Compound, Space group, System, Functional, Energy of substitution [eV]
Sc4PdAu2Ga, R-3m, "In substituting for Ga, 1 in 4", DFT (PBEsol), 0.4
D03-ordered triiron aluminide, -, "Ir substituting for Fe (IrFe) (next to 8 Fe), sublattice concentration 1/24", r2SCAN meta-GGA, -0.2